Relaxed structures from a DFT study of interstitial Ta in Bi3SbTe6 (R-3m)

They can include metastable forms and reference structures, such as a clean host or a free molecule. Learned potentials proposed many of the starting structures, and made any amorphous part.

A periodic cell (Bi18Sb6TaTe36, charge +3), relaxed in r2SCAN+rVV10:
61
Lattice="-4.3691 -2.5225 -10.4233 8.7383 5.045 -10.4233 0 -15.1351 0" pbc="T T T"
Bi 4.479 -0.06 -18.852
Sb 4.349 -7.535 -18.767
Te 4.357 -10.001 -17.078
Te 2.245 -6.316 -17.104
Te 4.384 -2.526 -17.064
Te 2.361 1.362 -16.9
Te 0.007 -12.807 -14.154
Te 4.448 -12.565 -14.238
Te 2.256 -8.824 -14.174
Te 6.509 -8.79 -14.181
Te 0 -5.099 -14.231
Te 4.348 -5.145 -14.157
Te 2.019 -1.158 -14.154
Te 6.592 -1.204 -14.177
Bi -2.247 -11.35 -12.501
Bi 2.297 -11.342 -12.453
Bi 0.033 -7.63 -12.464
Bi -2.149 -3.791 -12.53
Bi 2.154 -3.841 -12.502
Bi 6.514 -3.725 -12.463
Bi 4.434 0.093 -12.455
Bi 6.634 3.831 -12.454
Sb 4.386 -7.573 -12.43
Sb 0.004 0.003 -12.208
Te 2.056 1.186 -10.491
Te -2.201 -13.862 -10.377
Te 4.366 -10.155 -10.383
Te 0.008 -10.127 -10.426
Te -2.189 -6.284 -10.431
Te 2.176 -6.303 -10.435
Te 6.572 -6.321 -10.43
Te -4.335 -2.501 -10.431
Te 0.002 -2.542 -10.378
Te 4.34 -2.498 -10.424
Te 6.497 1.292 -10.386
Bi -0.094 -12.698 -8.396
Bi -2.156 -8.842 -8.395
Bi 2.228 -8.754 -8.442
Bi 6.556 -8.702 -8.425
Bi 4.372 -5.014 -8.396
Bi -2.21 -1.276 -8.353
Bi 2.063 -1.301 -8.397
Bi 6.641 -1.26 -8.444
Sb 4.169 2.407 -8.411
Sb 0.015 -5.078 -8.346
Te -2.246 -11.376 -6.661
Te 0.022 -7.512 -6.682
Te -2.117 -3.84 -6.657
Te 2.132 -3.824 -6.664
Te 2.131 -11.312 -6.554
Te 4.372 -7.554 -6.64
Te 4.372 -0.064 -6.556
Te -0.037 -0.023 -6.579
Ta 4.512 2.605 -5.636
Te 2.248 1.297 -3.916
Te -0.048 -10.06 -3.807
Te 0.008 -2.58 -3.76
Te 2.091 -6.275 -3.734
Bi 0.014 -12.577 -2.107
Sb 0.002 -5.027 -2.011
Te -0.001 -7.575 -0.013

A periodic cell (Bi18Sb6TaTe36, charge +3, atomic moments summing to 1.4 μB), relaxed in r2SCAN+rVV10:
61
Lattice="-4.3691 -2.5225 -10.4233 8.7383 5.045 -10.4233 0 -15.1351 0" pbc="T T T"
Sb 4.334 -7.539 -18.777
Bi 4.461 -0.048 -18.819
Te 4.355 -9.997 -17.067
Te 2.233 -6.312 -17.107
Te 4.377 -2.527 -17.061
Te 2.31 1.335 -17.01
Te 4.437 2.561 -14.263
Te 0.014 -12.786 -14.153
Te 2.252 -8.814 -14.188
Te 6.521 -8.786 -14.2
Te 0.003 -5.102 -14.221
Te 4.339 -5.125 -14.166
Te 2.04 -1.16 -14.151
Te 6.596 -1.211 -14.188
Bi -2.27 -11.354 -12.45
Bi 2.298 -11.328 -12.472
Bi 6.624 -11.309 -12.489
Bi 0.023 -7.619 -12.459
Sb 4.376 -7.54 -12.481
Bi -2.156 -3.846 -12.476
Bi 6.519 -3.739 -12.459
Bi 4.444 0.087 -12.471
Bi 2.138 -3.857 -12.45
Sb 0.011 -15.126 -12.236
Te 2.196 -6.306 -10.455
Te 6.564 -6.303 -10.45
Te -2.202 -13.876 -10.374
Te 0.017 -10.136 -10.431
Te 4.376 -10.143 -10.387
Te -2.176 -6.298 -10.45
Te -4.343 -2.506 -10.441
Te -0.01 -2.535 -10.373
Te 4.339 -2.485 -10.43
Te 2.155 1.243 -10.395
Te 6.513 1.295 -10.389
Sb 4.27 2.464 -8.532
Bi -0.104 -12.696 -8.399
Bi -2.172 -8.856 -8.39
Bi 2.215 -8.802 -8.418
Bi 6.555 -8.724 -8.394
Sb 0.006 -5.089 -8.354
Bi 4.351 -5.021 -8.389
Bi 2.061 -1.311 -8.398
Bi 6.593 -1.247 -8.42
Bi -2.213 -1.278 -8.327
Te -2.259 -11.373 -6.661
Te 0.018 -7.523 -6.683
Te 2.128 -3.84 -6.661
Te 2.123 -11.321 -6.595
Te 4.366 -7.561 -6.637
Te -2.109 -3.843 -6.642
Te 4.364 -0.068 -6.594
Te -0.027 -0.016 -6.572
Ta 4.467 2.579 -5.573
Te -0.048 -10.058 -3.798
Te 0.02 -2.57 -3.777
Te 2.342 1.349 -3.773
Te 2.101 -6.292 -3.743
Bi -0.039 -12.558 -2.055
Sb 0.025 -5.053 -2.06
Te 0.005 -7.559 -0.032

A periodic cell (Bi18Sb6TaTe36, charge +1, atomic moments summing to 1.3 μB), relaxed in r2SCAN+rVV10:
61
Lattice="-4.3691 -2.5225 -10.4233 8.7383 5.045 -10.4233 0 -15.1351 0" pbc="T T T"
Sb 4.345 -7.562 -18.806
Bi 4.404 -0.027 -18.808
Te 4.356 -10.013 -17.087
Te 2.229 -6.313 -17.119
Te 4.372 -2.518 -17.046
Te 2.317 1.339 -16.959
Te 0.026 -12.782 -14.158
Te 2.26 -8.81 -14.172
Te 6.519 -8.767 -14.199
Te -0.007 -5.108 -14.226
Te 4.339 -5.083 -14.207
Te 6.609 -1.204 -14.172
Te 2.049 -1.149 -14.156
Te 4.452 2.572 -14.225
Bi -2.244 -11.35 -12.499
Bi 6.629 -11.306 -12.477
Bi -0.003 -7.624 -12.474
Bi -2.146 -3.811 -12.494
Bi 2.159 -3.834 -12.502
Bi 6.503 -3.757 -12.473
Bi 2.309 -11.324 -12.441
Sb 4.391 -7.573 -12.432
Bi 4.456 0.096 -12.438
Sb 0.071 0.042 -12.226
Te 4.385 -10.071 -10.48
Te 2.19 -6.298 -10.456
Te 6.577 1.268 -10.478
Te -2.207 -13.864 -10.376
Te 0.01 -10.134 -10.429
Te -2.184 -6.293 -10.446
Te 6.568 -6.313 -10.447
Te -4.343 -2.507 -10.43
Te -0.001 -2.545 -10.375
Te 4.337 -2.492 -10.427
Te 2.139 1.236 -10.425
Bi -0.083 -12.674 -8.395
Bi -2.186 -8.843 -8.402
Bi 2.217 -8.777 -8.425
Bi 6.547 -8.785 -8.384
Sb -0.007 -5.072 -8.385
Bi 4.356 -5.039 -8.403
Bi -2.197 -1.27 -8.368
Bi 2.093 -1.301 -8.393
Bi 6.614 -1.259 -8.423
Sb 4.26 -12.669 -8.236
Te -2.271 -11.372 -6.674
Te 0.018 -7.529 -6.695
Te -2.125 -3.837 -6.666
Te 2.121 -3.849 -6.676
Te 2.06 -11.277 -6.573
Te 4.373 -7.568 -6.623
Te 4.371 -0.146 -6.57
Te -0.025 -0.017 -6.59
Ta 4.371 2.523 -5.492
Te 2.248 1.294 -3.852
Te -0.06 -10.061 -3.807
Te 2.136 -6.315 -3.783
Te 0.035 -2.584 -3.774
Bi -0.003 -12.565 -2.075
Sb 0.007 -5.022 -2.007
Te 0.01 -7.568 -0.031

A periodic cell (Bi18Sb6TaTe36, charge +1, atomic moments summing to 2.6 μB), relaxed in r2SCAN+rVV10:
61
Lattice="-4.3691 -2.5225 -10.4233 8.7383 5.045 -10.4233 0 -15.1351 0" pbc="T T T"
Sb 4.347 -7.573 -18.791
Bi 4.402 -0.059 -18.834
Te 2.227 -13.847 -17.073
Te 4.35 -10.015 -17.081
Te 2.235 -6.309 -17.099
Te 4.387 -2.529 -17.045
Te 0.013 -12.769 -14.173
Te 2.257 -8.813 -14.181
Te 6.517 -8.77 -14.188
Te 0.001 -5.088 -14.229
Te 4.344 -5.087 -14.186
Te 2.055 -1.17 -14.174
Te 6.602 -1.204 -14.18
Te 4.435 2.559 -14.242
Bi -2.247 -11.34 -12.466
Bi 2.273 -11.344 -12.468
Bi 0.017 -7.616 -12.479
Bi -2.145 -3.851 -12.454
Bi 2.166 -3.845 -12.47
Bi 6.52 -3.745 -12.481
Bi 4.419 0.074 -12.464
Bi 6.61 3.817 -12.482
Sb 4.386 -7.569 -12.44
Sb 0.028 0.016 -12.264
Te 4.376 -10.077 -10.457
Te 6.567 1.264 -10.457
Te -2.208 -13.866 -10.372
Te 0.023 -10.128 -10.426
Te -2.173 -6.31 -10.434
Te 2.195 -6.295 -10.443
Te 6.556 -6.296 -10.438
Te -4.352 -2.512 -10.427
Te -0.004 -2.549 -10.37
Te 4.349 -2.483 -10.426
Te 2.175 1.257 -10.389
Sb 4.308 -12.643 -8.468
Bi -0.076 -12.681 -8.392
Bi -2.171 -8.863 -8.375
Bi 6.52 -8.769 -8.41
Bi 2.212 -8.747 -8.428
Sb -0.016 -5.062 -8.366
Bi 4.348 -5.015 -8.377
Bi -2.21 -1.277 -8.351
Bi 2.088 -1.292 -8.391
Bi 6.634 -1.277 -8.43
Te -2.254 -11.382 -6.652
Te 0.023 -7.525 -6.675
Te -2.133 -3.839 -6.66
Te 2.125 -3.829 -6.655
Te 2.161 -11.339 -6.649
Te 4.376 -7.544 -6.62
Te -0.028 -0.017 -6.582
Te 4.364 -0.027 -6.647
Ta 4.364 2.519 -5.414
Te -0.034 -10.066 -3.808
Te 2.134 -6.31 -3.757
Te 0.03 -2.583 -3.768
Te 2.292 1.318 -3.739
Bi -0.036 -12.545 -2.034
Sb 0.007 -5.027 -2.017
Te 0.014 -7.564 -0.02

A periodic cell (Bi18Sb6TaTe36, charge -1), relaxed in r2SCAN+rVV10 with forces of up to 0.26 eV/Å left:
61
Lattice="-4.3691 -2.5225 -10.4233 8.7383 5.045 -10.4233 0 -15.1351 0" pbc="T T T"
Sb 4.36 -7.59 -18.824
Bi 4.328 0.034 -18.753
Te 4.357 -10.018 -17.1
Te 2.204 -6.34 -17.096
Te 4.353 -2.509 -17.038
Te 2.386 1.378 -16.769
Te 0.056 -12.834 -14.264
Te 2.016 -1.106 -14.26
Te 2.256 -8.807 -14.163
Te 6.51 -8.762 -14.187
Te -0.003 -5.134 -14.235
Te 4.35 -5.116 -14.176
Te 6.602 -1.208 -14.164
Te 4.501 2.6 -14.171
Bi -2.212 -11.352 -12.527
Bi 2.295 -11.322 -12.451
Bi -2.127 -3.778 -12.527
Bi 2.173 -3.812 -12.526
Bi -0.034 -7.592 -12.435
Sb 4.399 -7.589 -12.41
Bi 6.517 -3.795 -12.433
Bi 4.445 0.083 -12.45
Bi 6.643 3.836 -12.434
Sb 0.09 -15.08 -12.29
Te -4.301 -10.108 -10.499
Te -2.186 -6.276 -10.469
Te 6.58 -6.321 -10.47
Te 2.199 -6.241 -10.497
Te -2.227 -13.857 -10.374
Te 2.086 -13.929 -10.44
Te 0.01 -10.162 -10.418
Te 4.373 -10.108 -10.435
Te -0.009 -2.57 -10.38
Te -4.312 -2.493 -10.407
Te 4.313 -2.479 -10.417
Te 6.538 1.272 -10.432
Bi -0.062 -12.638 -8.375
Bi -2.202 -8.825 -8.394
Bi 2.184 -8.749 -8.425
Bi 4.361 -5.06 -8.394
Sb -0.027 -5.047 -8.4
Bi 2.131 -1.304 -8.376
Bi 6.624 -1.303 -8.426
Bi -2.159 -1.249 -8.374
Bi 6.563 -8.881 -8.332
Sb 4.162 2.403 -8.299
Te -2.296 -11.356 -6.672
Te -0.018 -7.534 -6.669
Te 2.119 -3.88 -6.668
Te -2.128 -3.832 -6.675
Te 4.375 -7.586 -6.618
Te 0.001 0 -6.56
Te 2.025 -11.189 -6.544
Te 4.432 -0.22 -6.547
Ta 4.368 2.522 -5.673
Te 2.309 1.332 -3.933
Te -0.08 -10.046 -3.81
Te 0.032 -2.599 -3.77
Te 2.106 -6.288 -3.75
Bi 0.037 -12.563 -2.1
Sb -0.009 -5.006 -1.985

A periodic cell (Bi18Sb6TaTe36, charge -1, atomic moments summing to 1.2 μB), relaxed in r2SCAN+rVV10:
61
Lattice="-4.3691 -2.5225 -10.4233 8.7383 5.045 -10.4233 0 -15.1351 0" pbc="T T T"
Sb 4.351 -7.58 -18.819
Bi 4.349 0.02 -18.749
Te 4.35 -10.001 -17.083
Te 2.22 -6.315 -17.106
Te 4.359 -2.524 -17.056
Te 2.343 1.354 -16.788
Te 0.029 -12.766 -14.228
Te 2.253 -8.803 -14.181
Te 6.529 -8.773 -14.179
Te -0.012 -5.124 -14.238
Te 4.33 -5.075 -14.218
Te 2.064 -1.16 -14.23
Te 6.611 -1.214 -14.182
Te 4.492 2.594 -14.227
Bi -2.254 -11.361 -12.481
Bi 2.297 -11.323 -12.456
Bi -0.028 -7.614 -12.467
Bi -2.14 -3.766 -12.509
Bi 2.142 -3.84 -12.482
Bi 6.498 -3.784 -12.468
Bi 4.449 0.084 -12.458
Sb 4.387 -7.573 -12.434
Bi 6.625 3.826 -12.43
Sb 0.105 0.061 -12.301
Te 4.371 -10.083 -10.466
Te -2.187 -6.276 -10.451
Te 2.196 -6.279 -10.481
Te 6.579 -6.322 -10.455
Te 2.099 1.209 -10.47
Te 6.56 1.261 -10.469
Te 0.01 -10.163 -10.437
Te -4.314 -2.49 -10.414
Te 4.312 -2.476 -10.439
Te -2.193 -13.866 -10.35
Te 0.005 -2.536 -10.346
Bi -0.044 -12.647 -8.366
Bi -2.188 -8.83 -8.4
Bi 2.194 -8.777 -8.442
Sb -0.021 -5.057 -8.393
Bi 4.367 -5.047 -8.4
Bi -2.176 -1.257 -8.378
Bi 2.134 -1.284 -8.363
Bi 6.599 -1.277 -8.444
Bi 6.56 -8.856 -8.328
Sb 4.17 2.407 -8.267
Te -2.277 -11.364 -6.661
Te 0.008 -7.536 -6.677
Te 2.126 -3.861 -6.661
Te -2.116 -3.845 -6.657
Te 4.364 -7.574 -6.632
Te 0.002 0 -6.572
Te 2.06 -11.217 -6.509
Te 4.422 -0.175 -6.507
Ta 4.384 2.532 -5.545
Te 2.225 1.28 -3.987
Te -0.075 -10.056 -3.817
Te 2.138 -6.328 -3.794
Te 0.034 -2.569 -3.759
Bi 0.039 -12.583 -2.089
Sb 0.004 -5.022 -2.012
Te 0.028 -7.568 -0.059

A periodic cell (Bi18Sb6TaTe36, charge -3), relaxed in r2SCAN+rVV10 with forces of up to 0.12 eV/Å left:
61
Lattice="-4.3691 -2.5225 -10.4233 8.7383 5.045 -10.4233 0 -15.1351 0" pbc="T T T"
Sb 4.397 -7.59 -18.837
Bi 4.271 0.054 -18.748
Te 4.341 -9.989 -17.086
Te 2.201 -6.32 -17.048
Te 4.367 -2.532 -17.032
Te 2.3 -13.758 -16.746
Te 0.05 -12.796 -14.26
Te 2.068 -1.177 -14.349
Te 4.526 2.6 -14.269
Te 2.278 -8.808 -14.18
Te 6.551 -8.755 -14.163
Te 0.006 -5.124 -14.246
Te 4.344 -5.076 -14.219
Te 6.617 -1.231 -14.202
Bi -2.229 -11.346 -12.51
Bi -0.025 -7.617 -12.469
Bi 2.139 -3.813 -12.47
Bi -2.143 -3.748 -12.536
Bi 4.409 0.089 -12.53
Bi 2.307 -11.33 -12.441
Sb 4.408 -7.556 -12.429
Bi 6.486 -3.8 -12.425
Sb 0.082 0.036 -12.394
Bi 6.627 3.82 -12.431
Te 2.033 1.157 -10.571
Te 0.047 -10.159 -10.453
Te -4.301 -10.09 -10.488
Te 4.369 -10.119 -10.46
Te -2.189 -6.265 -10.453
Te 2.205 -6.263 -10.485
Te 6.557 1.217 -10.51
Te -4.314 -17.612 -10.409
Te 6.584 -6.314 -10.44
Te 4.279 -2.465 -10.385
Te -2.165 -13.828 -10.326
Te -0.01 -2.572 -10.325
Bi -2.179 -16.366 -8.39
Bi -2.156 -8.81 -8.382
Bi 2.2 -8.743 -8.401
Sb -0.046 -5.05 -8.414
Bi 4.365 -5.04 -8.372
Bi 2.104 -1.292 -8.36
Bi 6.666 -1.345 -8.438
Bi 6.566 -8.886 -8.344
Sb 4.071 2.167 -8.259
Bi 0.111 -12.581 -8.249
Te -2.159 -3.847 -6.667
Te -2.265 -11.352 -6.645
Te 4.378 -7.573 -6.595
Te 0 -7.535 -6.626
Te 2.097 -3.857 -6.634
Te 4.443 -0.181 -6.584
Te -0.023 -15.108 -6.531
Te 2.037 -11.062 -6.332
Ta 4.3 -12.592 -5.575
Te 2.188 1.249 -4.095
Te -0.113 -10.006 -3.784
Te 2.185 -6.336 -3.837
Te 0.042 -2.581 -3.776
Bi 0.105 -12.569 -2.066
Sb -0.017 -5.009 -2.009

A periodic cell (Bi18Sb6TaTe36, charge +5), relaxed in r2SCAN+rVV10 with forces of up to 0.12 eV/Å left:
61
Lattice="-4.3691 -2.5225 -10.4233 8.7383 5.045 -10.4233 0 -15.1351 0" pbc="T T T"
Bi 4.345 -0.057 -19.191
Sb 4.336 -7.468 -18.796
Te 4.387 -9.991 -17.122
Te 2.208 1.182 -17.082
Te 2.25 -6.318 -17.045
Te 4.348 -2.458 -17.026
Ta 4.398 0.131 -15.841
Te 0.048 -5.029 -14.278
Te 2.268 -8.868 -14.194
Te 6.497 -8.828 -14.202
Te 4.364 -5.151 -14.153
Te 2.259 -1.17 -14.171
Te 4.376 2.399 -14.154
Te -0.03 -12.664 -14.147
Te 6.462 -1.152 -14.147
Bi 0.064 -7.592 -12.574
Bi -2.242 -11.27 -12.481
Sb 4.427 -7.654 -12.477
Bi 2.198 -3.859 -12.464
Bi 6.514 -3.805 -12.462
Bi -2.087 -3.748 -12.524
Sb -0.112 -15.06 -12.437
Bi 2.114 -11.353 -12.397
Bi 6.674 3.803 -12.437
Bi 4.32 -0.06 -12.196
Te -2.165 -6.343 -10.519
Te -2.17 -13.871 -10.44
Te -0.009 -10.086 -10.416
Te 4.389 -10.129 -10.423
Te 2.188 -6.302 -10.402
Te 6.552 -6.301 -10.416
Te 0.005 -2.536 -10.428
Te 8.716 -2.509 -10.41
Te 6.522 1.24 -10.414
Te 2.149 -13.858 -10.306
Te 4.367 -2.571 -10.339
Sb 0.184 -5.145 -8.507
Bi -2.177 -16.241 -8.428
Bi 2.242 -8.898 -8.359
Bi -2.129 -8.804 -8.402
Bi 6.607 -8.73 -8.432
Bi 6.434 -1.284 -8.378
Sb 4.202 2.395 -8.449
Bi -0.061 -12.566 -8.285
Bi 4.411 -5.132 -8.282
Bi 2.103 -1.307 -8.309
Te 0.046 -7.507 -6.707
Te 2.107 -3.88 -6.662
Te -0.052 -15.141 -6.575
Te 2.245 -11.409 -6.639
Te -2.271 -11.309 -6.636
Te 4.414 -7.63 -6.59
Te -2.199 -3.848 -6.646
Te 4.312 0.039 -6.623
Te 2.259 -13.806 -3.771
Te -0.03 -10.043 -3.836
Te 2.12 -6.252 -3.794
Te 0.032 -2.567 -3.8
Bi -0.014 -12.522 -2.125
Sb 0.101 -4.945 -2.04
Te 0.011 -15.117 -0.051

A periodic cell (Bi18Sb6TaTe36, charge -2, atomic moments summing to 0.6 μB), relaxed in r2SCAN+rVV10 with forces of up to 0.13 eV/Å left:
61
Lattice="-4.3691 -2.5225 -10.4233 8.7383 5.045 -10.4233 0 -15.1351 0" pbc="T T T"
Sb 4.365 -7.584 -18.83
Bi 4.31 0.051 -18.74
Te 4.348 -9.998 -17.087
Te 2.199 -6.323 -17.06
Te 4.35 -2.514 -17.024
Te 2.326 -13.753 -16.761
Te 0.057 -12.83 -14.251
Te 2.02 -1.118 -14.28
Te 2.266 -8.806 -14.168
Te 6.529 -8.757 -14.17
Te -0.003 -5.111 -14.245
Te 4.337 -5.09 -14.194
Te 6.6 -1.22 -14.177
Te 4.494 2.594 -14.205
Bi -2.218 -11.351 -12.526
Bi -0.035 -7.603 -12.47
Bi -2.148 -3.758 -12.529
Bi 2.14 -3.811 -12.486
Bi 4.427 0.078 -12.466
Bi 2.296 -11.327 -12.431
Sb 4.395 -7.564 -12.427
Bi 6.513 -3.801 -12.441
Bi 6.638 3.827 -12.436
Sb 0.07 -15.093 -12.307
Te 2.07 -13.938 -10.466
Te -4.303 -10.096 -10.496
Te -2.192 -6.264 -10.465
Te 2.196 -6.258 -10.483
Te 6.586 -6.32 -10.453
Te 6.599 1.228 -10.503
Te -4.316 -17.617 -10.402
Te 0.018 -10.14 -10.429
Te 4.375 -10.126 -10.448
Te 4.306 -2.486 -10.404
Te -2.213 -13.844 -10.339
Te -0.022 -2.579 -10.34
Bi -2.177 -16.375 -8.371
Bi -2.186 -8.811 -8.379
Bi 2.198 -8.756 -8.404
Sb -0.03 -5.055 -8.402
Bi 4.367 -5.058 -8.37
Bi 2.1 -1.318 -8.392
Bi 6.657 -1.327 -8.44
Bi -0.012 -12.602 -8.33
Bi 6.567 -8.872 -8.336
Sb 4.238 2.271 -8.331
Te -2.283 -11.348 -6.661
Te -2.137 -3.842 -6.66
Te 0.007 -15.114 -6.561
Te 4.378 -7.583 -6.591
Te -0.008 -7.54 -6.642
Te 2.111 -3.871 -6.646
Te 4.414 -0.159 -6.621
Te 2.028 -11.159 -6.452
Ta 4.325 -12.593 -5.627
Te 2.246 1.29 -4.026
Te -0.083 -10.032 -3.814
Te 2.174 -6.329 -3.829
Te 0.041 -2.584 -3.777
Bi 0.062 -12.568 -2.074
Sb 0 -5.019 -2.012

A periodic cell (Bi18Sb6TaTe36, atomic moments summing to 0.6 μB), relaxed in r2SCAN+rVV10 with forces of up to 0.12 eV/Å left:
61
Lattice="-4.3691 -2.5225 -10.4233 8.7383 5.045 -10.4233 0 -15.1351 0" pbc="T T T"
Sb 4.341 -7.563 -18.798
Bi 4.393 -0.013 -18.8
Te 4.352 -10.015 -17.081
Te 2.21 -6.31 -17.103
Te 4.365 -2.515 -17.055
Te 2.295 1.325 -16.944
Te 0.027 -12.788 -14.195
Te 4.451 -12.563 -14.224
Te 2.258 -8.801 -14.181
Te 6.523 -8.763 -14.197
Te -0.008 -5.115 -14.222
Te 4.332 -5.081 -14.208
Te 6.615 -1.21 -14.181
Te 2.048 -1.147 -14.2
Bi -2.251 -11.353 -12.48
Bi 6.621 -11.311 -12.473
Bi -0.011 -7.618 -12.473
Bi -2.145 -3.792 -12.491
Bi 2.153 -3.838 -12.483
Bi 6.505 -3.769 -12.474
Bi 2.292 -11.325 -12.445
Sb 4.387 -7.567 -12.438
Bi 4.447 0.082 -12.444
Sb 0.089 0.05 -12.247
Te 4.382 -10.071 -10.484
Te -2.177 -6.292 -10.453
Te 2.194 -6.282 -10.473
Te 6.572 -6.308 -10.457
Te 6.576 1.266 -10.483
Te -2.209 -13.868 -10.356
Te 0.01 -10.148 -10.43
Te -4.337 -2.504 -10.433
Te -0.003 -2.547 -10.354
Te 4.327 -2.485 -10.429
Te 2.146 1.239 -10.417
Bi -0.067 -12.656 -8.397
Bi -2.193 -8.841 -8.397
Bi 2.205 -8.784 -8.431
Bi 6.554 -8.803 -8.376
Sb -0.009 -5.072 -8.378
Bi 4.356 -5.047 -8.4
Bi -2.185 -1.263 -8.366
Bi 2.118 -1.295 -8.393
Bi 6.6 -1.262 -8.431
Sb 4.275 -12.658 -8.229
Te -2.28 -11.361 -6.665
Te 0.008 -7.542 -6.679
Te 2.128 -3.864 -6.668
Te -2.127 -3.838 -6.66
Te 4.373 -7.575 -6.632
Te -0.012 -0.009 -6.595
Te 2.053 -11.263 -6.545
Te 4.383 -0.159 -6.542
Ta 4.373 2.525 -5.508
Te 2.274 1.313 -3.871
Te -0.065 -10.061 -3.804
Te 2.134 -6.323 -3.783
Te 0.041 -2.58 -3.772
Bi 0.012 -12.574 -2.072
Sb 0.009 -5.028 -2.015
Te 0.023 -7.57 -0.048

A periodic cell (Bi18Sb6TaTe36, atomic moments summing to 1.9 μB), relaxed in r2SCAN+rVV10:
61
Lattice="-4.3691 -2.5225 -10.4233 8.7383 5.045 -10.4233 0 -15.1351 0" pbc="T T T"
Sb 4.347 -7.578 -18.819
Bi 4.362 0.001 -18.757
Te 4.36 -10.001 -17.087
Te 2.237 -6.316 -17.126
Te 4.364 -2.527 -17.045
Te 2.377 -13.76 -16.806
Te 0.009 -12.764 -14.187
Te 2.253 -8.812 -14.172
Te 6.52 -8.775 -14.182
Te -0.01 -5.12 -14.239
Te 4.336 -5.073 -14.218
Te 2.059 -1.174 -14.182
Te 6.605 -1.208 -14.17
Te 4.497 2.597 -14.227
Bi -2.255 -11.355 -12.498
Bi 2.305 -11.33 -12.458
Bi -0.022 -7.621 -12.472
Bi -2.138 -3.787 -12.506
Bi 2.149 -3.842 -12.502
Bi 6.495 -3.775 -12.472
Bi 4.451 0.096 -12.453
Bi 6.637 -11.301 -12.437
Sb 4.39 -7.583 -12.421
Sb 0.081 0.046 -12.265
Te 4.377 -10.078 -10.465
Te 2.194 -6.296 -10.462
Te 2.098 1.209 -10.469
Te 6.56 1.268 -10.46
Te -2.189 -13.863 -10.376
Te 0.008 -10.147 -10.438
Te -2.192 -6.278 -10.444
Te 6.576 -6.328 -10.447
Te -4.316 -2.492 -10.407
Te 0.01 -2.53 -10.375
Te 4.327 -2.485 -10.438
Bi -0.06 -12.666 -8.363
Bi -2.191 -8.832 -8.409
Bi 2.204 -8.776 -8.443
Sb -0.019 -5.06 -8.398
Bi 4.367 -5.048 -8.409
Bi -2.187 -1.265 -8.385
Bi 2.116 -1.286 -8.356
Bi 6.607 -1.266 -8.439
Sb 4.169 -12.715 -8.293
Bi 6.552 -8.835 -8.334
Te -2.268 -11.371 -6.668
Te 0.015 -7.52 -6.703
Te -2.11 -3.838 -6.665
Te 2.127 -3.85 -6.67
Te 4.361 -7.572 -6.623
Te -0.015 -0.012 -6.569
Te 2.072 -11.241 -6.542
Te 4.412 -0.163 -6.528
Ta 4.398 2.532 -5.548
Te 2.216 1.278 -3.945
Te -0.071 -10.061 -3.817
Te 2.136 -6.318 -3.791
Te 0.029 -2.574 -3.759
Bi 0.019 -12.573 -2.087
Sb -0.002 -5.017 -1.999
Te 0.011 -7.564 -0.038

A periodic cell (Bi18Sb6TaTe36, charge +2, atomic moments summing to 0.7 μB), relaxed in r2SCAN+rVV10:
61
Lattice="-4.3691 -2.5225 -10.4233 8.7383 5.045 -10.4233 0 -15.1351 0" pbc="T T T"
Sb 4.349 -7.55 -18.793
Bi 4.437 -0.039 -18.801
Te 4.363 -10 -17.078
Te 2.244 -6.32 -17.119
Te 4.374 -2.527 -17.058
Te 2.372 1.369 -16.918
Te 0.014 -12.771 -14.164
Te 4.45 -12.564 -14.245
Te 2.255 -8.807 -14.168
Te 6.518 -8.79 -14.184
Te -0.001 -5.106 -14.226
Te 4.342 -5.138 -14.164
Te 2.053 -1.169 -14.162
Te 6.604 -1.211 -14.172
Bi -2.268 -11.343 -12.474
Bi 2.301 -11.328 -12.456
Bi 0.007 -7.615 -12.455
Bi 2.15 -3.862 -12.474
Bi -2.152 -3.788 -12.525
Bi 6.513 -3.754 -12.454
Bi 4.447 0.091 -12.458
Bi 6.622 3.823 -12.455
Sb 4.389 -7.573 -12.429
Sb 0.054 0.032 -12.241
Te 2.191 -6.303 -10.454
Te 2.086 1.203 -10.489
Te -2.193 -13.872 -10.384
Te 0.013 -10.133 -10.432
Te 4.374 -10.145 -10.388
Te -2.185 -6.279 -10.445
Te 6.578 -6.32 -10.445
Te -4.333 -2.502 -10.436
Te -0.004 -2.531 -10.386
Te 4.337 -2.488 -10.432
Te 6.51 1.295 -10.39
Bi -0.09 -12.688 -8.41
Bi -2.175 -8.832 -8.409
Bi 2.217 -8.805 -8.419
Bi 6.551 -8.751 -8.374
Sb 0.003 -5.072 -8.373
Bi 4.373 -5.035 -8.409
Bi -2.201 -1.272 -8.356
Bi 2.073 -1.304 -8.41
Bi 6.592 -1.246 -8.423
Sb 4.193 2.422 -8.338
Te -2.251 -11.371 -6.678
Te 0.016 -7.511 -6.695
Te -2.107 -3.834 -6.656
Te 2.133 -3.836 -6.682
Te 2.088 -11.306 -6.556
Te 4.365 -7.56 -6.632
Te 4.362 -0.105 -6.559
Te -0.024 -0.015 -6.587
Ta 4.492 2.594 -5.57
Te 2.254 1.301 -3.924
Te -0.057 -10.058 -3.801
Te 0.013 -2.573 -3.766
Te 2.094 -6.284 -3.741
Bi 0.015 -12.582 -2.1
Sb 0.003 -5.025 -2.011
Te 0.006 -7.564 -0.033
